Computed values

Compound & System & Functional & Remark & Turning-point distance for a collision energy of 1 eV [Å] & Turning-point distance for a collision energy of 3 eV [Å] & Turning-point distance for a collision energy of 10 eV [Å] & Turning-point distance for a collision energy of 30 eV [Å] & Turning-point distance for a collision energy of 100 eV [Å] & Turning-point distance for a collision energy of 300 eV [Å] \\
\hline
isolated system of one neutral palladium atom and one neutral iodine atom & energies in the center-of-mass system, collision at zero impact parameter, lowest state found & scalar-relativistic Hartree-Fock & not checked against measurements & 2.060 & 1.957 & 1.743 & 1.505 & 1.232 & 0.986 \\